Computed values

Crystal & Symmetry & Functional & R(450 nm) [%] & R(550 nm) [%] & R(633 nm) [%] & R(650 nm) [%] \\
\hline
CsCl-type TiRu & - & r2SCAN meta-GGA & 64 & 60 & 59 & 58 \\
Ag1 Pt1 Rh1 Sn1 & #216 & r2SCAN meta-GGA & 42 & 48 & 54 & 55 \\
Bi1 Ge2 Sc6 Se3 & #12 & r2SCAN meta-GGA & 40 & 40 & 43 & 44 \\
Ga5 In1 Sn4 & #123 & r2SCAN meta-GGA & 90 & 88 & 88 & 88 \\